{"formula": "InAgPd2Sc4", "sg": "R-3m", "case": "neutral H at an interstitial site, periodic cell with 32 atoms", "xc": "r²SCAN+D3(BJ)-ATM+SOC", "mean density of states in a window of roughly ±0.4 eV centred on EF [states/eV per atom]": 0.679}
{"formula": "SnHf2Se5Te", "sg": "Cm", "xc": "TASK", "calculated largest Eg near the Fermi energy [eV]": 0.412, "calculated E_LUMO − E_HOMO [eV]": 0.412}